DFT results

| compound | space group | theory | remark | heat of formation [eV/atom] |
|---|---|---|---|---|
| Ti3WCN2 | Imm2, No. 44 | BEEF-vdW | doubtful: it includes the strain energy of another functional's geometry | -1.0 |